Computed values

monoclinic La3Ni4Si2 (0 1 0) (C2/m, monoclinic), 4.0 Å thin film / r2SCAN / density of states within about 0.2 eV of the Fermi level 0.676 states/eV per atom
trigonal AuCuPd2Sn4 (11-20) (P-3m1, trigonal), 10.3 Å thin film / HSEsol / density of states within about 0.2 eV of the Fermi level 0.396 states/eV per atom
orthorhombic Ag5Pt5Sr2 (Pmmm, orthorhombic), Ni substitutional on Pt (Ni_Pt) (next to 5 Ag and 3 Pt), 1 in every 10 substituted / r2SCAN / substitution energy 0.97 eV
Pd6AgBi (P4/mmm), neutral Bi interstitial, 32-atom cell / r²SCAN+SOC / density of states within about 0.4 eV of the Fermi level 0.534 states/eV per atom
tetragonal germanium disulphide (I-42d, tetragonal), Mn substitutional on Ge (Mn_Ge), 1 in every 10 substituted / HSE06 / calculated widest gap near the Fermi level 1.163 eV / calculated gap between filled and empty levels 0.401 eV / net spin moment of the cell 3 μB / largest spin moment on one atom 3.494 μB; vs observed: undoped GeS2 (amorphous, glass): optical gap 3.2 eV (approximate)
tetragonal CeNi2Si2 (1 0 0) (I4/mmm, tetragonal), 4.0 Å thin film / r2SCAN (remark: doubtful: it includes the strain energy of another functional's geometry) / surface energy 1.77 J/m2
orthorhombic Co3Ir3NbW (Amm2, orthorhombic) / HSE12s / density of states within about 0.4 eV of the Fermi level 0.322 states/eV per atom / spin polarisation near the Fermi level 28.17 % / largest spin moment on one atom 2.284 μB
trigonal BiGaHRb (P3m1, trigonal), Se substitutional on Bi (Se_Bi), 1 in every 9 substituted / HSE06 / calculated gap between filled and empty levels 0.000 eV
defect wurtzite HC2N3 (1 1 0), 11.6 Å thin film / TASK / calculated band gap 3.75 eV
orthorhombic Ag4AlBa2Ga3 (C222, orthorhombic), Cd substitutional on Ag (Cd_Ag) (site 1 of 3), 1 in every 12 substituted / PBEsol / substitution energy -0.16 eV
TaTi3C4 (Pm-3m), Ge substituting for C (next to 2 Ta and 4 Ti), 1 in 16 / PBEsol / density of states within about 0.4 eV of the Fermi level 0.282 states/eV per atom
cubic Li2SiZn (F-43m, cubic) / PBEsol / bulk modulus 62 GPa
rhombohedral AsNa3Se3 (R3c, rhombohedral) / PBE0 / calculated widest gap near the Fermi level 3.383 eV / calculated gap between filled and empty levels 3.383 eV
KCuF3 (Pm-3m) / r2SCAN / density of states within about 0.4 eV of the Fermi level 0.343 states/eV per atom
cubic AlFeRuTi (F-43m, cubic) / PBEsol+DMFT / largest lasting moment of a d shell in the paramagnet 0.627 μB / largest instantaneous moment of a d shell 1.807 μB / mass enhancement of the quasiparticles 1.499
cubic Al2Pd (1 1 0) (Fm-3m, cubic), 14.6 Å thin film / rMGGAC / density of states within about 0.2 eV of the Fermi level 0.372 states/eV per atom
V2CrS6 (P-1), In substituting for Cr, 1 in 4 / SOGGA11 (remark: doubtful: it includes the strain energy of another functional's geometry) / substitution energy 2.39 eV
trigonal Ga2Mg2S5 (P-3m1, trigonal) / r²SCAN+D3(BJ) / volume 19.8 Å³/atom
B-Ta2O5 (C2/c), (001) surface, 8.1 Å film / SevenNet-l3i5+D3(BJ) (machine-learned potential) / surface energy 1.68 J/m2
Nb5Mo (Cmmm), (010) surface, 6.8 Å film / SG4 / work function 4.53 eV
orthorhombic BeS2Zn (Pmc21, orthorhombic) / PBEsol / lowest optical phonon at the zone centre (negative if imaginary) 79.48 cm⁻¹
rhombohedral Br6K2RbSb (R3, rhombohedral), Se substitutional on Br (Se_Br) (site 2 of 2), 1 in every 18 substituted / HSE06 / calculated widest gap near the Fermi level 2.606 eV / calculated gap between filled and empty levels 0.896 eV / net spin moment of the cell 1 μB / largest spin moment on one atom 0.177 μB
cubic TaW (1 1 0) (Fd-3m, cubic), 4.5 Å thin film / HSE06 (remark: doubtful) / work function 4.69 eV
orthorhombic Ga3PdSc4 (Pmm2, orthorhombic), Ta substitutional on Sc (Ta_Sc) (next to 7 Ga), 1 in every 16 substituted / PBEsol / substitution energy 1.27 eV